## tetragonal LaZnIn3 (I-4m2)
r²SCAN results
quadrupole coupling size (Zn): 10.9 MHz
highest NQR line (Zn): 3.27 MHz

## KAcSnBr6 (P42nm)
r2SCAN+rVV10 results
mean Bader charge (K): 0.84 e
mean Bader charge (Ac): 2.18 e
mean Bader charge (Sn): 1.25 e
mean Bader charge (Br): -0.71 e

## monoclinic La4CoTe (C2/c)
r²SCAN results
mean Bader basin volume (La): 32.2 Å³
mean Bader basin volume (Co): 24.1 Å³
mean Bader basin volume (Te): 42.0 Å³

## monoclinic CsNaTiTe3 (C2/c)
r2SCAN+rVV10 results
mean Bader basin volume (Cs): 40.8 Å³
mean Bader basin volume (Na): 10.5 Å³
mean Bader basin volume (Ti): 12.1 Å³
mean Bader basin volume (Te): 52.1 Å³

## Ti2Rh5Ir (Amm2)
r²SCAN results
electrons per atom (filled shells, Ti 3d): 2.7
band centre from the Fermi level (filled shells, Ti 3d): -2.46 eV
electrons per atom (filled shells, Rh 4d): 8.2
band centre from the Fermi level (filled shells, Rh 4d): -2.97 eV
electrons per atom (filled shells, Ir 5d): 7.9
band centre from the Fermi level (filled shells, Ir 5d): -3.28 eV

## orthorhombic SrMgAuGa2 (Imm2)
r²SCAN results
elastic constant (C11): 106 GPa
elastic constant (C12): 27.6 GPa
elastic constant (C13): 44.6 GPa
elastic constant (C22): 102 GPa
elastic constant (C23): 49.4 GPa
elastic constant (C33): 96.3 GPa

## Ba3SrSn4O12 (Pmmm)
r2SCAN shifted to the HSE06 gap results
refractive index at long wavelengths: 1.97
electronic permittivity: 3.89
refractive index at 589 nm: 2.02
birefringence at long wavelengths: 0.001
birefringence at 589 nm: 0.001
onset of direct absorption at 1 per μm: 3.25 eV

## tetragonal Pt5CdAs (P4/mmm)
r²SCAN results
mean interband ε2 from 800 to 2500 nm: 43

## tetragonal ZrPS (P4/nmm)
r²SCAN results
mean Bader charge (Zr): 1.93 e
mean Bader charge (P): -0.73 e
mean Bader charge (S): -1.20 e

## monoclinic SrMgCu (C2/m)
r²SCAN results
plasma frequency: 4.05 eV
rms Fermi velocity: 5.15 ×10⁵ m/s
resistivity times mean free path: 17.1 ×10⁻¹⁶ Ω m²
lowest plasma frequency: 3.14 eV
highest plasma frequency: 4.70 eV
resistivity times mean free path along best axis: 13.2 ×10⁻¹⁶ Ω m²

## Ta2V3Mo4 (C2/m)
r²SCAN results
plasma frequency: 5.19 eV
rms Fermi velocity: 4.29 ×10⁵ m/s
resistivity times mean free path: 8.77 ×10⁻¹⁶ Ω m²
lowest plasma frequency: 4.90 eV
highest plasma frequency: 5.42 eV
resistivity times mean free path along best axis: 8.31 ×10⁻¹⁶ Ω m²

## orthorhombic ScFeGa2 (Pnma)
r²SCAN results
volume: 16.1 Å³/atom